First-principles data

| crystal | system | theory | remark | insertion energy at the most favorable site (from the gas phase, negative when bound, median across 5 cells) [eV] |
|---|---|---|---|---|
| methyl-terminated OSG (SiCOH) with Me/Si ≈ 0.67 (Si$_{27}$C$_{18}$O$_{45}$H$_{54}$ cell) | one CH4 molecule | r²SCAN on r²SCAN+rVV10 geometries | not checked against measurements; the glass is a bond-switching model | -0.02 |
| a-SiN:H with 20 at.% H (Si$_{44}$N$_{62}$H$_{26}$ model) | one NO molecule | PBE0-D3(BJ) on r²SCAN+rVV10 geometries | not checked against measurements; the glass is a bond-switching model; the search can miss sites where the gas takes an electron or reacts; in some cells a lower site may be missing | -0.05 |
| TiO$_2$ (amorphous) | one H2 molecule | rev-vdW-DF2 on r²SCAN+rVV10 geometries | not checked against measurements; a learned potential made the glass | 0.18 |
| SiO$_2$ glass with six Si atoms per OH group (represented by Si$_{36}$O$_{75}$H$_6$) | one Kr atom | PBE0-D3(BJ) on r²SCAN+rVV10 geometries | not checked against measurements; the glass is a bond-switching model | -0.29 |